orthorhombic Ba3Al3Si2 in Cmcm, orthorhombic
functional: DFT-r2SCAN
net magnetic moment μ: 0.00 μB/atom

tetragonal AgAl3P2Te2 in P-4m2, tetragonal
functional: DFT-r2SCAN
net magnetic moment μ: 0.00 μB/atom

SrMg4Sn2 in P42/mnm
functional: DFT-r2SCAN
net magnetic moment μ: 0.00 μB/atom

orthorhombic YCuSn2 in Cmcm, orthorhombic
functional: DFT-r2SCAN
net magnetic moment μ: 0.00 μB/atom

Al4AsP3 in P-43m
functional: DFT-HSE06
net magnetic moment μ: 0.00 μB/atom

orthorhombic ScVP in Pnma, orthorhombic
functional: DFT-r2SCAN
remark: the magnetic order is undecided
net magnetic moment μ: 0.00 μB/atom

rhombohedral Sc6MoO12 in R-3, rhombohedral
functional: r²SCAN+rVV10
net magnetic moment μ: 0.00 μB/atom

monoclinic MgCr2Se4 in C2/m, monoclinic
functional: DFT-r2SCAN
remark: the magnetic order is undecided
net magnetic moment μ: 0.86 μB/atom

tetragonal LiLuF4 in I41/a, tetragonal
functional: PBE0
net magnetic moment μ: 0.00 μB/atom

monoclinic Pd5P in C2/m, monoclinic
functional: DFT-r2SCAN
net magnetic moment μ: 0.00 μB/atom

orthorhombic Ti2GeO5 in Pmmn, orthorhombic
functional: DFT-HSE06
net magnetic moment μ: 0.00 μB/atom

rhombohedral LuCu3S3 in R-3, rhombohedral
functional: DFT-r2SCAN
net magnetic moment μ: 0.00 μB/atom

CaZnSi3O8 in P-1
functional: DFT-r2SCAN
net magnetic moment μ: 0.00 μB/atom

monoclinic CuCd2AlSe2S2 in Cm, monoclinic
functional: r²SCAN+rVV10
net magnetic moment μ: 0.00 μB/atom

tetragonal Sc5AsSe4 in I4/m, tetragonal
functional: DFT-r2SCAN
net magnetic moment μ: 0.00 μB/atom

tetragonal CuAlBr4 in P-42c, tetragonal
functional: DFT-r2SCAN
net magnetic moment μ: 0.00 μB/atom

monoclinic CaSn(AsO4)2 in C2/c, monoclinic
functional: DFT-r2SCAN
net magnetic moment μ: 0.00 μB/atom

orthorhombic KCuSe2 in Pmmm, orthorhombic
functional: rev-vdW-DF2
net magnetic moment μ: 0.00 μB/atom

tetragonal Cd2SiTe4 in I-42m, tetragonal
functional: vdW-DF3-opt2
net magnetic moment μ: 0.00 μB/atom

triclinic Bi2FeGaO6 in P1, triclinic
functional: r²SCAN+U
net magnetic moment μ: 0.00 μB/atom

tetragonal Li2EuSiTe4 in I-42m, tetragonal
functional: DFT-r2SCAN
net magnetic moment μ: 0.00 μB/atom

orthorhombic Gd2Ni2Pb in Cmmm, orthorhombic
functional: DFT-r2SCAN
net magnetic moment μ: 0.00 μB/atom

KBaTa2O6 in Fm-3m
functional: DFT-r2SCAN
net magnetic moment μ: 0.00 μB/atom

orthorhombic Cd3PI3 in Cmc21, orthorhombic
functional: DFT-r2SCAN
net magnetic moment μ: 0.00 μB/atom

tetragonal NaMg4Sn2 in P42/mnm, tetragonal
functional: DFT-r2SCAN
net magnetic moment μ: 0.00 μB/atom

orthorhombic La5P4Te in Immm, orthorhombic
functional: r²SCAN+rVV10
net magnetic moment μ: 0.00 μB/atom

monoclinic Ca2P2Se6 in P21/c, monoclinic
functional: DFT-r2SCAN
net magnetic moment μ: 0.00 μB/atom

monoclinic Tl2Ni3F8 in C2/m, monoclinic
functional: r²SCAN+U
remark: the magnetic order is undecided
net magnetic moment μ: 0.46 μB/atom

orthorhombic Sr2Pd2Ge in Fdd2, orthorhombic
functional: r²SCAN+rVV10
net magnetic moment μ: 0.00 μB/atom

orthorhombic ZrGe2 in Cmcm, orthorhombic
functional: DFT-PBEsol
net magnetic moment μ: 0.00 μB/atom

orthorhombic CaLaGe3 in Fmmm, orthorhombic
functional: DFT-PBEsol
net magnetic moment μ: 0.00 μB/atom

hexagonal CaZn5 in P6/mmm, hexagonal
functional: DFT-r2SCAN
net magnetic moment μ: 0.00 μB/atom